Calculated properties

* the gas-phase dissociation Ir(OH)3 → Ir(OH)2 + OH: B2GP-PLYP-D3(BJ)//ωB97X-D3(BJ) (remark: not checked against measurements; a ground state's spin is unsure) dissociation energy at 0 K 3.37 eV
* Ge [Fd-3m], (001)[110] shear loading, all other σ_ij = 0: RPBE true shear stress τ at γ = 21% 8.30 GPa, true shear stress τ at γ = 24.5% 8.80 GPa, true shear stress τ at γ = 28% 8.64 GPa, true shear stress τ at γ = 31.5% 7.76 GPa
* a-HfO₂ with 6.7 OH/nm², reaction O-H* + ZrCp(NMe2)3 → O-Zr(C5H5)(NMe2)2* + HNMe2 (first ligand exchange), 1.19 nm² simulation cell: rev-vdW-DF2//r2SCAN+rVV10 (remark: not checked against measurements; one patch of a glass that a learned potential made) E_ads before reaction (negative = bound) -1.30 eV, overall reaction energy at the best site found, separated reactants to separated products -1.61 eV
* bare Ru(0001), reaction Ru(EtCp)(dmpd) → C14H19Ru* + H* (by C-H scission; Ru(EtCp)(dmpd) = (2,4-dimethylpentadienyl)(ethylcyclopentadienyl)ruthenium) at a full inhibitor layer of (dimethylamino)trimethylsilane (bound by SiMe3(NMe2) → SiC5H14N* + ½ H2; 1.9 per nm²), less one molecule per cell,, 1.57 nm² cell, gas at 10 Pa: transition-state theory on r2SCAN+rVV10 (remark: not checked against measurements; an unconfirmed saddle; with estimated vibrations) log10(k_−1/s⁻¹) for the reverse step at 250 °C 4.9, log10 of the reactive sticking coefficient at 250 °C 0.0